According to DFT (LDA), HfTiN2Cl2 (space group Pmm2) (remark: doubtful) has an electron effective mass of 0.44 m_e. At the DFT-PBE level, Ga2CS (space group R3m) (+2% uniaxial strain along [0001]) shows an electron effective mass of 0.34 m_e. According to DFT-PBEsol, GeSiO4 (space group Cmmm) (+1.6% strain along the [100] axis, no transverse cell relaxation) has an electron effective mass of 0.33 m_e. According to DFT (LDA), silicon carbide (space group P-6m2) has an electron effective mass of 0.33 m_e. In the lab, SiC (phase not stated) shows an electron mass of 0.6 m_e (mean value). According to vdW-DF-C09, WMo3S8 (space group Imm2) ((010) plane strained biaxially by +1%) (remark: doubtful) has an electron effective mass of 0.62 m_e. According to DFT-PBE, Ba3Pb2O7 (space group I4/mmm) has an electron effective mass of 0.33 m_e. According to DFT (LDA), ScBN2 (space group Pmn21) has an electron effective mass of 0.75 m_e. According to r²SCAN+rVV10, Sb3AsSe3 (space group R3m) (uniaxial strain ∥ [1-100]: -1.2%) (remark: doubtful) has an electron effective mass of 1.88 m_e.